r²SCAN+SOC gives Sn4Cu2La3 (space group C2/m) (under biaxial strain of -1% in the (100) plane) a DOS near E_F (about ±0.2 eV) of 0.429 states/eV per atom.
DFT-r2SCAN predicts that HfMnC (space group P-62m) (-1.6% biaxial strain in the (0001) plane) has a DOS near E_F (about ±0.2 eV) of 0.514 states/eV per atom, a total energy per atom referenced to zero strain of 11.48 meV/atom and an average in-plane stress (tensile positive) of -10.35 GPa.
DFT-PBEsol predicts that MnNiZn6 (space group Fm-3m) (remark: not the ground state) has a DOS near E_F (about ±0.2 eV) of 0.491 states/eV per atom, a spin polarisation near the Fermi level of -14.70 % and a largest single-site spin moment (m_max) of 2.258 μ_B.
DFT-r2SCAN gives V8Au (space group I4/mmm) (+1% uniaxial strain along [001]) a DOS near E_F (about ±0.2 eV) of 0.954 states/eV per atom, a total energy per atom referenced to zero strain of 0.730 meV/atom and a tension-positive uniaxial stress of 1.810 GPa.
TM gives CrRh5 (space group Cmmm) a DOS near E_F (about ±0.2 eV) of 0.938 states/eV per atom, a spin polarisation near the Fermi level of 23.22 % and a largest single-site spin moment (m_max) of 1.784 μ_B.
DFT-r2SCAN gives CdAg2AuSc4 (space group R-3m) (ε = +3% along [0001], all other strain components zero) a DOS near E_F (about ±0.2 eV) of 0.739 states/eV per atom, a total energy per atom referenced to zero strain of 8.727 meV/atom and a tension-positive uniaxial stress of 4.330 GPa.
DFT-PBEsol predicts that RuFeLaBaO6 (space group I-4) (remark: doubtful: a missing or small moment may come from starting with too little spin, or none) has a DOS near E_F (about ±0.2 eV) of 0.797 states/eV per atom, a spin polarisation near the Fermi level of 23.20 % and a largest single-site spin moment (m_max) of 3.471 μ_B.
DFT-PBEsol predicts that AlHf3 (space group Pm-3n) (fixed Nb3Al cell) has a DOS near E_F (about ±0.2 eV) of 0.994 states/eV per atom, a Voigt–Reuss–Hill shear modulus of 78.89 GPa, an E_VRH of 208.5 GPa, a single-crystal elastic constant C11 of 347.9 GPa, a single-crystal elastic constant C12 of 117.5 GPa and a single-crystal elastic constant C44 of 61.00 GPa.